Computed values

* tetragonal In5YCa4 (space group #123), (110) surface plane, 10.7 Å thick film: hybrid DFT (HSE06) (remark: doubtful: it includes the strain energy of another functional's geometry) surface energy σ 0.7 J/m²
* tetragonal CoFe7 (space group #139): DFT-PBEsol polycrystalline transverse sound velocity 3.427 km/s, Debye temperature Θ_D from the average sound velocity 512.8 K
* tetragonal AlPt2CaSi (space group #129), neutral interstitial carbon, 30-site supercell, all Δμ = 0 relative to the elemental phases: PET-OMat-S (machine-learned potential) formation energy E_f 2.0 eV
* Mg2CdTe3 (space group Cc): hybrid DFT (HSE06) calculated minimum direct band gap 2.646 eV
* orthorhombic BiSrAs (space group #63), (001) surface plane, 6.5 Å thick film: SG4 calculated band-gap energy 0.0 eV
* trigonal GeSi5C5Sn (space group #143), phosphorus dopant on a silicon site (site 1 of 3), sublattice concentration 1/15: DFT (r2SCAN) unit-cell parameter a 5.686 angstrom, cell length c 5.404 angstrom, mean dopant-site bond length (CN = 3) 1.847 angstrom, change in average atomic volume -0.203 %
* TiNb2Mo3 (space group Cmm2), (010) surface, 4.5 Å film: DFT-PBEsol electronic DOS in a window of about ±0.2 eV centered on the Fermi energy 1.353 states/eV per atom
* orthorhombic ZnCd2S2Te (space group #44), (010) surface plane, 6.3 Å thick film: HSE12+SOC (remark: doubtful: it includes the strain energy of another functional's geometry) surface energy σ 0.4 J/m²
* tetragonal AlInSc2N4 (space group #123), neutral indium vacancy, simulation box of 32 atoms: TM (remark: doubtful) net spin magnetisation per cell 0.477 μ_B, max. atomic spin moment m_s 0.056 μ_B
* PtGaS (space group P21): DFT-PBEsol Debye temperature Θ_D from the average sound velocity 333.8 K
* monoclinic MnAgBr3 (space group #12), (110) surface plane, 11.5 Å thick film: SOGGA magnetization M 1.0 μB per atom
* tetragonal MnK2Cl4Br2 (space group #139): HISS harmonic mean of the directional hole effective masses 1.047 m0, max. atomic spin moment m_s 3.460 μ_B